Relaxed structures from a DFT study of Re on Al's site in InAl7N8 (Cm)

They can include metastable forms and reference structures, such as a clean host or a free molecule. Learned potentials proposed many of the starting structures, and made any amorphous part.

A periodic cell (Al27In4N32Re, charge -1, atomic moments summing to 2.5 μB), relaxed in r2SCAN with forces of up to 0.31 eV/Å left:
64
Lattice="-5.0701 6.3149 5.4776 5.0701 6.3149 -5.4776 -5.1002 6.3149 -5.4806" pbc="T T T"
Al -0.004 10.946 -8.23
N -0.734 9.412 -7.465
Al -2.611 9.488 -7.331
Al -2.527 12.641 -7.318
Al -2.688 15.804 -7.34
N -0.645 12.262 -7.07
N 1.92 6.329 -5.459
Al -5.096 9.544 -5.467
N -3.149 9.503 -5.478
In -0.019 9.521 -5.509
N 2.088 9.504 -5.486
N -2.993 12.657 -5.476
N -3.178 15.791 -5.463
In -5.1 6.37 -5.392
Al -2.528 7.908 -4.563
N -0.656 7.791 -4.531
Al 2.512 7.928 -4.518
N -5.795 8.136 -4.535
N -5.74 11.005 -4.51
Al -2.547 11.078 -4.529
Al -2.55 14.218 -4.526
N -5.756 14.334 -4.483
N -5.765 17.242 -4.483
N -0.681 11.154 -4.401
Al -0.02 4.747 -2.777
N -3.03 7.931 -2.758
Al -0.089 7.887 -2.764
Al -5.107 11.062 -2.767
N -3.164 4.695 -2.746
N 1.888 4.761 -2.736
N 1.805 7.901 -2.736
N -3.191 11.054 -2.72
Al -0.032 11.089 -2.68
Al -5.1 14.2 -2.743
N -3.187 14.23 -2.715
Re -5.24 7.605 -2.559
N -0.725 6.297 -2.005
N -5.92 9.595 -2.042
Al -2.614 6.319 -1.857
N -0.709 12.656 -1.908
Al -2.49 3.162 -1.83
N -0.574 3.182 -1.828
Al -2.502 9.484 -1.841
N -0.583 9.488 -1.808
Al -7.598 12.639 -1.844
N -5.674 12.634 -1.842
Al -2.596 12.642 -1.823
In 0.009 6.361 -0.065
In -5.089 9.393 -0.134
N -3.128 6.322 0.03
N -2.972 9.486 -0.011
Al -0.023 9.481 0.021
N -8.051 12.638 -0.013
Al -5.101 12.619 0.003
Al -5.068 6.301 0.136
Al -2.534 7.914 0.94
Al -7.596 11.053 0.921
N -5.719 11.125 0.95
Al -2.548 11.057 0.94
Al -2.517 4.75 0.95
N -5.751 7.786 1.055
N -3.207 4.788 2.745
Al -5.087 7.895 2.78
N -3.175 7.892 2.753

A periodic cell (Al27In4N32Re, charge +1, atomic moments summing to 0.9 μB), relaxed in r2SCAN with forces of up to 0.32 eV/Å left:
64
Lattice="-5.0701 6.3149 5.4776 5.0701 6.3149 -5.4776 -5.1002 6.3149 -5.4806" pbc="T T T"
Al -0.006 10.952 -8.211
N -0.739 9.441 -7.434
Al -2.622 9.456 -7.31
Al -2.563 12.573 -7.272
Al -2.705 15.823 -7.275
N -0.613 12.479 -7.203
Al -5.081 9.515 -5.485
N -3.156 9.469 -5.454
In -0.017 9.469 -5.483
N 2.093 9.475 -5.471
N -2.996 12.62 -5.455
Al -0.044 6.31 -5.442
N 1.908 6.305 -5.449
Al -0.006 12.593 -5.363
Al -5.135 15.778 -5.427
N -3.186 15.783 -5.435
Al 2.492 7.888 -4.558
N -5.779 8.032 -4.563
N -0.659 7.779 -4.456
Al -2.542 7.882 -4.536
N -5.746 10.938 -4.466
Al -2.55 11.044 -4.516
Al -2.555 14.2 -4.519
N -5.758 14.315 -4.456
N -5.756 17.264 -4.459
N -0.68 11.137 -4.439
N -3.18 4.701 -2.712
Al -0.026 4.748 -2.728
N 1.888 4.736 -2.714
Re -5.298 7.871 -2.653
N -3.18 7.889 -2.717
Al -0.005 7.864 -2.719
N 1.968 7.867 -2.702
N -3.183 11.023 -2.705
Al -5.077 11.096 -2.74
Al -0.032 11.063 -2.711
Al -5.097 14.214 -2.721
N -3.186 14.217 -2.71
N -0.717 6.311 -1.962
N -0.726 12.631 -1.956
N -5.876 9.594 -1.927
Al -2.499 3.144 -1.822
N -0.582 3.157 -1.826
Al -2.604 6.288 -1.813
Al -2.497 9.468 -1.814
N -0.565 9.458 -1.806
Al -7.589 12.631 -1.831
N -5.669 12.639 -1.813
Al -2.608 12.626 -1.821
N -3.147 6.304 0.04
In -0.006 6.322 -0.004
In -5.051 9.476 0.024
N -2.954 9.465 0.012
In -10.137 12.608 -0.028
N -8.041 12.621 0.004
Al -2.528 4.723 0.963
N -5.741 7.778 1.004
Al -2.529 7.886 0.966
Al -7.616 11.044 0.958
Al -2.535 11.051 0.959
N -5.742 11.156 1.008
N -3.194 4.764 2.764
Al -5.091 7.875 2.758
N -3.181 7.868 2.765

A periodic cell (Al27In4N32Re, charge +1, atomic moments summing to 2.6 μB), relaxed in r2SCAN with forces of up to 0.24 eV/Å left:
64
Lattice="-5.0701 6.3149 5.4776 5.0701 6.3149 -5.4776 -5.1002 6.3149 -5.4806" pbc="T T T"
Al -0.011 10.949 -8.207
N -0.746 9.435 -7.431
Al -2.627 9.452 -7.308
Al -2.568 12.577 -7.278
Al -2.708 15.805 -7.297
N -0.602 12.47 -7.198
In -5.095 6.324 -5.48
N -2.989 6.311 -5.467
In -0.019 9.482 -5.483
N 2.086 9.479 -5.47
N -2.985 12.618 -5.456
Al -0.039 6.308 -5.447
N 1.912 6.31 -5.445
N -3.168 9.465 -5.446
Al -0.011 12.599 -5.367
Al -5.126 15.786 -5.428
N -3.177 15.782 -5.443
Al -2.524 7.883 -4.554
N -0.657 7.779 -4.463
Al 2.47 7.901 -4.538
N -5.807 8.081 -4.53
N -5.752 10.965 -4.482
Al -2.551 11.043 -4.51
Al -2.552 14.2 -4.517
N -5.76 14.324 -4.46
N -5.757 17.265 -4.46
N -0.683 11.142 -4.428
Al -5.095 11.091 -2.757
N -3.179 4.696 -2.712
Al -0.02 4.738 -2.739
N 1.891 4.732 -2.712
Re -5.137 7.85 -2.657
N -3.113 7.862 -2.693
Al -0.017 7.861 -2.719
N 1.922 7.855 -2.699
N -3.192 11.019 -2.7
Al -0.029 11.068 -2.702
Al -5.104 14.211 -2.721
N -3.191 14.214 -2.711
N -0.704 6.296 -1.965
N -5.883 9.573 -1.991
N -0.727 12.635 -1.944
Al -2.503 3.137 -1.82
N -0.585 3.157 -1.826
Al -2.574 6.251 -1.792
Al -2.48 9.487 -1.798
N -0.57 9.46 -1.803
Al -7.598 12.628 -1.828
N -5.676 12.632 -1.814
Al -2.612 12.628 -1.818
Al -0.005 3.218 -0.001
N -3.146 6.303 0.042
In 0.008 6.34 -0.01
In -5.08 9.461 -0.016
N -2.971 9.47 0.012
Al -2.532 4.728 0.966
N -5.743 7.779 1.014
Al -2.535 7.89 0.963
Al -7.617 11.044 0.954
Al -2.539 11.048 0.961
N -5.74 11.15 0.995
N -3.195 4.761 2.767
Al -5.092 7.876 2.76
N -3.183 7.867 2.765

A periodic cell (Al27In4N32Re, charge +3, atomic moments summing to 0.9 μB), relaxed in r2SCAN with forces of up to 0.12 eV/Å left:
64
Lattice="-5.0701 6.3149 5.4776 5.0701 6.3149 -5.4776 -5.1002 6.3149 -5.4806" pbc="T T T"
Al -0.01 10.952 -8.237
N -0.742 9.468 -7.428
Al -2.625 9.467 -7.318
Al -2.613 12.605 -7.294
N -0.58 12.625 -7.283
Al -2.74 15.803 -7.284
N -2.986 6.319 -5.474
N 1.919 6.308 -5.454
N -3.166 9.473 -5.454
In 0.011 9.479 -5.489
N 2.132 9.463 -5.465
In -5.092 12.645 -5.475
N -2.972 12.626 -5.474
Al -0.034 6.319 -5.446
Al -5.123 15.78 -5.429
N -3.171 15.793 -5.443
Al -2.511 7.895 -4.609
N -0.66 7.79 -4.462
Al 2.435 7.878 -4.539
N -5.758 8.034 -4.455
N -5.747 10.927 -4.456
Al -2.541 11.051 -4.526
N -0.669 11.15 -4.462
Al -2.56 14.208 -4.518
N -5.755 14.322 -4.458
N -5.763 17.271 -4.47
N -3.192 4.713 -2.711
Al -0.026 4.758 -2.733
N 1.89 4.752 -2.717
Re -5.141 7.903 -2.706
N -3.236 7.911 -2.722
Al -0.026 7.879 -2.72
N 1.916 7.873 -2.708
N -3.179 11.031 -2.712
Al -5.065 11.121 -2.748
Al -0.02 11.075 -2.728
Al -5.103 14.226 -2.718
N -3.195 14.227 -2.716
N -0.723 6.322 -1.959
N -5.829 9.484 -1.987
N -0.728 12.648 -1.974
Al -2.5 3.138 -1.829
N -0.582 3.165 -1.825
Al -2.574 6.232 -1.779
Al -2.459 9.542 -1.787
N -0.564 9.476 -1.81
Al -7.589 12.64 -1.838
N -5.672 12.633 -1.807
Al -2.613 12.647 -1.831
In 0.026 12.581 -0.059
Al 0.02 3.23 -0.026
N -3.15 6.308 0.034
N -2.961 9.47 0.004
Al -5.071 6.31 0.132
In -5.053 9.487 0.055
Al -2.527 4.723 0.969
N -5.748 7.793 1.005
Al -2.524 7.894 0.966
Al -7.623 11.055 0.954
Al -2.54 11.055 0.958
N -5.751 11.173 1
N -3.172 4.758 2.769
Al -5.083 7.89 2.752
N -3.177 7.877 2.76

A periodic cell (Al27In4N32Re, charge -1, atomic moments summing to 0.8 μB), relaxed in r2SCAN with forces of up to 0.12 eV/Å left:
64
Lattice="-5.0701 6.3149 5.4776 5.0701 6.3149 -5.4776 -5.1002 6.3149 -5.4806" pbc="T T T"
Al -0.04 11.013 -8.181
N -0.734 9.44 -7.428
Al 2.539 9.432 -7.281
Al -2.626 9.458 -7.325
Al -2.549 12.586 -7.266
Al -2.658 15.759 -7.273
N -0.64 12.573 -7.247
N -3.258 9.646 -5.574
In -4.968 6.315 -5.452
N 2.06 9.423 -5.458
N 1.886 6.297 -5.432
In -0.089 9.38 -5.433
In -5.084 12.592 -5.445
N -2.981 12.611 -5.43
Al -0.043 12.579 -5.408
N -3.178 15.723 -5.415
Al -5.122 15.77 -5.409
Al 2.523 7.857 -4.498
Al -2.548 11.009 -4.49
Al -2.544 14.169 -4.497
N -5.761 14.293 -4.451
N -5.743 17.262 -4.452
N -0.739 7.682 -4.433
Re -2.885 7.917 -4.377
N -5.746 8.003 -4.414
N -5.79 10.906 -4.447
N -0.674 11.118 -4.434
N -3.191 4.691 -2.688
Al -0.02 4.712 -2.699
N 1.889 4.741 -2.713
Al -0.06 7.834 -2.708
N 1.873 7.838 -2.683
Al -5.11 10.987 -2.715
N -3.199 11.018 -2.677
Al -0.026 11.038 -2.692
Al -5.101 14.195 -2.712
N -3.191 14.195 -2.697
Al -5.155 7.866 -2.635
N -3.291 7.896 -2.36
N -0.732 6.267 -1.919
N -5.848 9.454 -1.923
Al -7.566 12.573 -1.885
N -0.72 12.6 -1.909
N -0.62 3.117 -1.809
N -0.567 9.443 -1.778
Al -2.479 9.47 -1.782
N -5.651 12.593 -1.849
Al -2.616 12.609 -1.788
Al -2.613 6.257 -1.74
N -7.938 12.413 -0.121
Al -0.042 3.149 0.029
In -5.036 9.415 0
Al -5.19 12.566 0.038
N -3.164 6.259 0.089
N -2.935 9.482 0.063
Al -2.564 4.67 0.973
N -5.736 7.742 1.036
Al -2.536 7.873 0.966
Al -7.593 10.973 0.97
N -5.724 11.076 1.045
Al -2.527 11.064 0.977
N -3.193 4.696 2.753
Al -5.097 7.838 2.785
N -3.179 7.846 2.768

A periodic cell (Al27In4N32Re, charge -1, atomic moments summing to 2.4 μB), relaxed in r2SCAN with forces of up to 0.30 eV/Å left:
64
Lattice="-5.0701 6.3149 5.4776 5.0701 6.3149 -5.4776 -5.1002 6.3149 -5.4806" pbc="T T T"
Al -0.031 11.016 -8.182
N -0.718 9.456 -7.454
Al -2.616 9.429 -7.276
Al 2.516 9.44 -7.269
Al -2.528 12.59 -7.269
N -0.615 12.59 -7.266
Al -2.642 15.755 -7.265
N -3.406 9.746 -5.529
In -5.032 6.314 -5.435
N 1.921 6.261 -5.427
In -0.115 9.365 -5.441
N 2.047 9.43 -5.44
In -5.094 12.573 -5.429
N -2.989 12.635 -5.437
Al -0.048 12.584 -5.418
N -3.187 15.731 -5.413
Al -5.131 15.756 -5.41
Re -2.554 8.078 -4.817
Al 2.482 7.847 -4.486
Al -2.564 11.078 -4.469
Al -2.554 14.184 -4.492
N -5.74 17.245 -4.451
N -0.543 7.597 -4.375
N -5.809 7.973 -4.428
N -5.849 10.932 -4.407
N -0.681 11.123 -4.429
N -5.764 14.28 -4.441
N -3.193 4.689 -2.687
Al -0.019 4.705 -2.689
N 1.898 4.725 -2.7
N 1.889 7.836 -2.661
Al -5.103 7.884 -2.689
Al -5.126 10.994 -2.697
N -3.207 11.016 -2.674
Al -0.03 11.028 -2.682
Al -5.105 14.192 -2.701
N -3.194 14.188 -2.685
Al -0.021 7.805 -2.639
N -3.235 7.894 -2.535
N -0.729 6.246 -1.89
N -5.828 9.444 -1.925
N -0.72 12.593 -1.908
N -0.642 3.113 -1.799
Al -2.619 6.292 -1.796
Al -2.506 9.434 -1.804
N -0.584 9.429 -1.781
Al -7.572 12.601 -1.83
N -5.654 12.592 -1.805
Al -2.61 12.598 -1.784
In -5.046 9.395 0.006
N -2.944 9.452 0.049
N -7.998 12.432 -0.034
Al -0.176 3.166 0.065
N -3.18 6.278 0.065
Al -5.089 12.513 0.051
Al -2.612 4.7 0.988
N -5.751 7.734 1.041
Al -2.542 7.859 0.972
Al -7.595 10.961 1
Al -2.52 11.022 0.985
N -5.723 11.056 1.043
N -3.201 4.711 2.794
Al -5.11 7.838 2.784
N -3.198 7.843 2.767

A periodic cell (Al27In4N32Re, charge -2), relaxed in r2SCAN with forces of up to 0.48 eV/Å left:
64
Lattice="-5.0701 6.3149 5.4776 5.0701 6.3149 -5.4776 -5.1002 6.3149 -5.4806" pbc="T T T"
Al -0.004 11.072 -8.243
N -0.654 9.503 -7.538
Al -2.544 9.424 -7.384
Al 2.507 9.481 -7.309
Al -2.512 12.618 -7.3
N -0.604 12.628 -7.299
Al -2.623 15.802 -7.295
N -3.499 9.866 -5.646
N 1.896 6.308 -5.458
In -4.981 6.412 -5.456
In -0.17 9.447 -5.475
N 2.046 9.485 -5.476
In -5.045 12.587 -5.472
N -2.938 12.648 -5.451
Al -5.114 15.811 -5.456
Al -0.073 6.302 -5.443
N -3.161 15.781 -5.444
Re -2.74 8.426 -4.856
Al 2.421 7.889 -4.508
Al -2.526 14.226 -4.533
N -5.728 14.313 -4.502
N -5.725 17.306 -4.507
N -0.58 7.713 -4.427
N -5.889 7.995 -4.433
N -5.845 10.97 -4.44
Al -2.461 11.095 -4.444
N -0.582 11.245 -4.441
N 1.929 4.745 -2.752
Al -5.076 14.229 -2.755
N -3.173 4.725 -2.726
Al 0.006 4.736 -2.724
Al -5.096 7.916 -2.738
Al -0.032 7.866 -2.71
N 1.885 7.873 -2.667
Al -5.119 11.051 -2.729
N -3.205 11.1 -2.686
Al 0.013 11.096 -2.694
N -3.174 14.226 -2.729
N -3.227 7.869 -2.602
N -5.804 9.486 -1.962
N -0.693 6.286 -1.935
Al -2.482 9.453 -1.946
N -0.705 12.657 -1.928
N -0.656 3.152 -1.847
Al -2.587 6.316 -1.846
N -0.558 9.487 -1.824
Al -7.562 12.697 -1.804
N -5.652 12.653 -1.841
Al -2.597 12.654 -1.796
Al -0.265 3.167 0.033
Al -5.072 6.347 0.012
N -3.142 6.318 0.007
In -5.005 9.472 -0.036
N -2.905 9.492 -0.041
N -7.982 12.526 -0.017
Al -2.507 7.898 0.889
Al -2.501 11.072 0.917
Al -2.611 4.751 0.964
N -5.725 7.808 0.989
Al -7.582 11.041 0.958
N -5.707 11.117 1.013
Al -5.094 7.888 2.738
N -3.183 7.882 2.666
N -3.165 4.774 2.787

A periodic cell (Al27In4N32Re, charge -2, atomic moments summing to 1.7 μB), relaxed in r2SCAN with forces of up to 0.18 eV/Å left:
64
Lattice="-5.0701 6.3149 5.4776 5.0701 6.3149 -5.4776 -5.1002 6.3149 -5.4806" pbc="T T T"
Al -0.017 11.076 -8.237
N -0.694 9.513 -7.52
Al -2.6 9.472 -7.323
Al -2.522 12.63 -7.301
N -0.615 12.635 -7.299
Al -2.636 15.807 -7.297
N -3.442 9.863 -5.615
N 1.914 6.308 -5.473
In -4.947 6.434 -5.455
In -0.16 9.43 -5.467
N 2.031 9.486 -5.481
In -5.061 12.597 -5.47
N -2.954 12.671 -5.459
Al -5.116 15.82 -5.455
N -3.168 15.776 -5.444
Re -2.628 8.245 -4.895
Al 2.435 7.896 -4.519
Al -2.51 11.093 -4.485
N -0.623 11.225 -4.452
Al -2.532 14.229 -4.53
N -5.734 14.326 -4.498
N -5.711 17.328 -4.513
N -0.544 7.652 -4.434
N -5.872 8.021 -4.44
N -5.852 10.972 -4.443
N 1.919 4.774 -2.759
N -3.18 4.737 -2.725
Al 0.002 4.748 -2.724
Al -5.118 7.932 -2.728
Al -0.03 7.859 -2.71
N 1.884 7.882 -2.677
Al -5.12 11.05 -2.737
N -3.203 11.087 -2.703
Al -0.008 11.097 -2.706
Al -5.089 14.245 -2.749
N -3.179 14.236 -2.725
N -3.271 7.922 -2.558
N -5.824 9.501 -1.957
N -0.715 6.295 -1.933
Al -2.488 9.467 -1.912
N -5.647 12.65 -1.855
N -0.698 12.658 -1.923
Al -2.556 3.176 -1.826
N -0.649 3.163 -1.838
Al -2.61 6.344 -1.846
N -0.563 9.485 -1.827
Al -7.563 12.665 -1.848
Al -2.591 12.653 -1.811
N -7.931 12.471 -0.051
Al -0.186 3.188 0.032
Al -5.088 6.339 0.016
N -3.154 6.326 0.017
In -4.998 9.447 -0.042
N -2.897 9.507 -0.021
Al -5.112 12.573 0.017
Al -2.51 7.912 0.907
Al -2.491 11.085 0.925
Al -2.613 4.746 0.953
N -5.729 7.799 1.001
Al -7.566 11.01 0.964
N -5.694 11.091 1.011
N -3.179 7.894 2.691
N -3.184 4.768 2.767
Al -5.092 7.894 2.75

A periodic cell (Al27In4N32Re, charge -2), relaxed in r2SCAN with forces of up to 0.48 eV/Å left:
64
Lattice="-5.0701 6.3149 5.4776 5.0701 6.3149 -5.4776 -5.1002 6.3149 -5.4806" pbc="T T T"
Al -0.001 11.05 -8.212
N -0.727 9.47 -7.493
Al -2.606 9.523 -7.378
Al -2.482 12.642 -7.277
N -0.575 12.616 -7.287
Al -2.58 15.785 -7.275
N -3.207 9.736 -5.602
In -0.188 9.44 -5.475
N 1.973 9.549 -5.531
In -5.05 12.567 -5.478
In -5.135 6.473 -5.404
Al -5.168 9.336 -5.366
N -2.947 12.663 -5.44
Al -5.07 15.807 -5.436
N -3.129 15.807 -5.419
Al 2.102 7.868 -4.512
Re -3.044 8.019 -4.547
N -5.774 10.908 -4.466
Al -2.497 11.106 -4.519
Al -2.514 14.229 -4.514
N -5.704 14.303 -4.49
N -5.7 17.277 -4.481
N 0.063 7.706 -4.449
N -0.636 11.19 -4.439
Al -5.154 7.918 -2.855
N 1.915 4.792 -2.755
Al -5.081 11.009 -2.75
N -3.163 4.737 -2.724
Al -0.005 4.738 -2.716
N -3.16 11.013 -2.741
Al 0.024 11.075 -2.699
Al -5.069 14.218 -2.738
N -3.163 14.22 -2.715
Al 0.034 7.86 -2.65
N -3.218 7.925 -2.526
N 1.903 7.878 -2.511
N -5.775 9.479 -1.954
N -0.717 6.294 -1.942
Al -7.547 12.621 -1.857
N -5.636 12.619 -1.86
N -0.677 12.628 -1.945
N -0.596 3.141 -1.811
Al -2.515 3.164 -1.799
Al -2.589 6.304 -1.791
Al -2.447 9.485 -1.807
N -0.549 9.485 -1.801
Al -2.562 12.608 -1.843
N -3.129 12.476 -0.08
Al -5.067 6.316 0.03
In -5.008 9.442 -0.025
N -2.903 9.455 0.028
Al -5.047 12.543 -0.005
N -7.961 12.569 -0.048
N -3.126 6.318 0.053
Al -2.551 4.691 0.939
Al -2.476 11.055 0.927
N -5.705 7.78 1.018
Al -2.483 7.882 0.95
Al -7.574 11.052 0.965
N -5.709 11.114 1.014
N -1.112 1.689 1.062
N -3.145 4.743 2.77
Al -5.071 7.878 2.774
N -3.144 7.885 2.756

A periodic cell (Al27In4N32Re, charge -1, atomic moments summing to 4.1 μB), relaxed in r2SCAN with forces of up to 0.24 eV/Å left:
64
Lattice="-5.0701 6.3149 5.4776 5.0701 6.3149 -5.4776 -5.1002 6.3149 -5.4806" pbc="T T T"
Al -0.028 11.053 -8.198
N -0.731 9.493 -7.45
Al -2.632 9.496 -7.325
Al -2.516 12.628 -7.282
N -0.609 12.625 -7.281
Al -2.621 15.805 -7.277
N -3.373 9.757 -5.609
N 1.952 6.3 -5.465
In -5.065 6.356 -5.469
In -0.04 9.463 -5.472
N 2.087 9.479 -5.468
In -5.075 12.617 -5.452
N -2.972 12.661 -5.45
Al -0.034 12.639 -5.438
Al -5.115 15.799 -5.424
N -3.17 15.777 -5.428
Re -2.459 8.133 -4.618
Al 2.494 7.892 -4.507
N -5.798 8.023 -4.451
Al -2.547 11.061 -4.507
N -0.658 11.182 -4.457
Al -2.543 14.219 -4.513
N -5.752 14.322 -4.458
N -5.735 17.278 -4.463
N -0.405 7.69 -4.414
N -5.812 10.965 -4.438
N -3.188 4.728 -2.704
Al -0.017 4.76 -2.722
N 1.898 4.784 -2.743
Al -5.127 7.922 -2.705
Al 0.031 7.865 -2.654
N 1.932 7.884 -2.666
Al -5.113 11.04 -2.72
N -3.201 11.055 -2.699
Al -0.014 11.074 -2.71
Al -5.106 14.234 -2.714
N -3.194 14.231 -2.708
N -3.26 7.903 -2.525
N -0.714 12.639 -1.952
N -0.716 6.309 -1.922
N -5.814 9.494 -1.942
Al -2.531 3.163 -1.823
N -0.629 3.161 -1.839
Al -2.608 6.315 -1.796
Al -2.491 9.475 -1.84
N -0.562 9.476 -1.795
Al -7.581 12.639 -1.831
N -5.658 12.635 -1.816
Al -2.598 12.637 -1.826
N -8.056 12.509 -0.05
Al -0.123 3.197 0.026
In -5.037 9.461 -0.009
N -2.934 9.489 0.019
Al -5.053 12.572 0.021
N -3.163 6.313 0.055
Al -2.573 4.739 0.972
N -5.736 7.792 1.014
Al -2.529 7.9 0.952
Al -7.605 11.036 0.966
N -5.728 11.135 1.011
Al -2.507 11.063 0.951
N -3.183 4.751 2.772
Al -5.095 7.885 2.757
N -3.181 7.888 2.756

A periodic cell (Al55In8N64Re, charge +4), relaxed in r2SCAN with forces of up to 0.12 eV/Å left:
128
Lattice="-10.1702 -6.3149 -0.003 10.1702 -6.3149 0.003 0.0301 -6.3149 10.9582" pbc="T T T"
N -2.931 -9.467 0.008
Al -0.246 -9.458 0.011
N 1.955 -9.52 0.041
N -8.083 -6.267 0.032
N -3.172 -6.304 0.028
N 2.126 -6.316 0.005
Al 5.08 -6.3 0.028
N 7.042 -6.33 0.029
N -2.955 -3.175 0.014
Al -0.02 -3.183 0.028
N 1.932 -3.159 0.025
Al -2.575 -11.057 0.965
N -0.643 -10.955 1.011
Re 2.471 -11.049 0.957
Al -7.616 -8.005 1.011
N -0.657 -7.989 1.021
Al -2.542 -7.881 0.972
Al 7.635 -7.913 0.983
N -5.766 -7.754 1.002
Al 2.593 -7.779 1.024
N 4.443 -7.79 1.024
N -5.877 -4.823 1.016
N 4.444 -4.845 1.017
Al -2.513 -4.742 0.962
Al 2.562 -4.739 0.962
N -0.65 -4.634 1.016
N -0.643 -1.722 1.028
N 1.913 -11.044 2.724
N -3.163 -11.071 2.769
Al -0.168 -11.042 2.785
N -8.267 -7.921 2.769
Al -5.087 -7.876 2.759
N -3.186 -7.871 2.76
Al -0.019 -7.898 2.767
N 1.907 -7.909 2.767
Al 5.105 -7.86 2.774
N 7.001 -7.882 2.773
N -3.194 -4.753 2.75
Al 5.083 -4.752 2.767
Al -0.003 -4.724 2.76
N 1.914 -4.72 2.759
Al -0.018 -1.616 2.775
Al 5.115 -11.052 2.875
N -0.712 -9.46 3.525
N -5.809 -6.301 3.512
N 4.376 -6.316 3.523
N -0.711 -3.169 3.523
Al 2.509 -12.738 3.731
Al -2.509 -12.64 3.671
N -0.567 -12.638 3.668
Al -7.573 -9.501 3.669
N -5.657 -9.464 3.655
Al -2.617 -9.464 3.667
N 4.509 -9.463 3.67
Al 7.583 -9.471 3.669
Al 2.633 -9.354 3.733
Al -2.488 -6.321 3.66
N -0.574 -6.314 3.66
Al 2.49 -6.29 3.672
In -5.062 -12.63 5.48
N -2.955 -12.633 5.488
Al -0.028 -12.633 5.534
N 1.93 -12.627 5.511
N -8.047 -9.47 5.483
Al -5.094 -9.475 5.514
N -3.149 -9.474 5.506
In -0.003 -9.476 5.492
N 2.114 -9.481 5.492
Al 5.09 -9.469 5.549
N 7.022 -9.474 5.506
In -5.057 -6.32 5.497
N -2.959 -6.318 5.479
Al -0.022 -6.317 5.513
N 1.935 -6.321 5.506
In 0.01 -3.161 5.478
Al -2.526 -14.208 6.432
Al 2.554 -14.213 6.432
Al -7.613 -11.053 6.399
Al -2.528 -11.053 6.432
Al 2.562 -11.051 6.447
Al 7.643 -11.055 6.429
Al -2.527 -7.898 6.428
Al 2.552 -7.894 6.432
N -0.649 -14.103 6.494
N -0.65 -11.166 6.5
N -5.741 -10.94 6.493
N 4.434 -10.94 6.494
N -5.744 -8.011 6.49
N 4.424 -8.002 6.496
N -0.651 -7.782 6.489
N -0.652 -4.851 6.484
N -3.173 -14.22 8.244
Al -0.004 -14.182 8.227
N 1.915 -14.187 8.248
N -8.26 -11.07 8.233
Al 0.008 -11.073 8.235
N 1.925 -11.073 8.248
Al -5.063 -11.035 8.214
N -3.167 -11.037 8.246
Al 5.09 -11.036 8.234
N 7.002 -11.036 8.239
Al -5.072 -7.901 8.216
N -3.167 -7.924 8.242
Al -0.004 -7.895 8.22
Al 5.093 -7.929 8.223
Al -0.011 -4.752 8.21
N 1.914 -7.882 8.252
Al 2.524 -15.783 9.002
Al -7.554 -12.635 9.001
N -0.693 -12.632 9.006
N -5.786 -9.484 9.002
N 4.396 -9.473 9.011
N -0.695 -6.317 8.966
Al -2.502 -15.788 9.105
N -0.562 -15.79 9.131
N -5.669 -12.625 9.149
Al -2.571 -12.628 9.114
Al 2.621 -12.624 9.129
N 4.539 -12.637 9.149
Al 7.565 -12.635 9.106
Al -2.463 -9.482 9.116
N -0.552 -9.476 9.149
Al 2.511 -9.485 9.128
In -5.029 -15.793 10.948
In 5.187 -15.703 10.897
Al -5.025 -12.712 10.921
In 10.025 -12.677 10.927
In 0.043 -12.621 10.944
